Formula; Symmetry; Functional; Computed band gap [eV]; expt.
KS2Tl; I4/mcm; HSE06; 2.42; -
osarsite (AsOsS); P21/c; HSE06; 1.91; optical gap = 1.3 eV (298 K, approximate value, diffuse reflectance)
Mn3NaO6; Cmmm; r2SCAN; 0.27; -
HN2Ta; Pnma; r²SCAN+D4; 1.74; -
Co2O5Sr2; Pm; r²SCAN+U; 0.00; -
Cs4AgCl5; Amm2; HSE06; 4.19; -
CuFe2S4V; Fmm2; r²SCAN+rVV10; 0.72; -
I7STa3; P63mc; DD-r²SCANH with spin-orbit coupling; 1.45; -
BiHfS6Ta; R3; HSE06; 2.04; -
AgCsSb; Cmcm; r2SCAN; 1.20; -
Al2BeC2; Pnma; r2SCAN; 0.80; -
CuLa2NiO6; R-3; r2SCAN; 0.00; -